Formula, Case, Theory, Remark, Maximum Gibbs energy rise from the reactants or any minimum to a later transition state at 25 °C [kJ/mol], "log₁₀(k_TST/s⁻¹) per bond (25 °C, [etchant] = 1 M)"
aqueous cleavage of the Si-O bond of Si(OSiH3)2(CH3)-OSiH3 (a cluster model of a low-k organosilicate) by acetic acid, "explicit solvation by 3 extra waters, 1 molar etchant, direct channel, not via an adduct", ωB97M-V/C-PCM//B3LYP-D4, this method missed its lab check, 107.6, -6.1
the aqueous cleavage of the Si-O bond of Si(OSiH3)2F-OSiH3 (a cluster model of SiO2) by H2O2 (keeping its O-O bond), "3 further explicit waters, etchant at 1 mol/L, associative path", r2SCAN-D4/SMD//B3LYP-D4, this method missed its lab check, 76.7, -0.6
OH⁻-induced rupture of the Ge–H bond of Ge(OH)₃-H in aqueous media, "3 added explicit waters, c(etchant) = 1 mol/L, along the associative path", LC-ωPBE-D3(BJ)/SMD//B3LYP-D4, this method missed its lab check; ωB97M-V's barriers for Ge and SiGe are far above those from measured etch rates, 100.8, -4.9
"breaking of the Si-Ge bond in a cluster model of SiGe, SiH(GeH₃)(SiH₃)-GeH₃, on reaction with HF in the aqueous phase", "3 added explicit waters, c(etchant) = 1 mol/L, along the associative path", ωB97M-V/C-PCM//B3LYP-D4, this method missed its lab check; ωB97M-V's barriers for Ge and SiGe are far above those from measured etch rates, 119.5, -8.1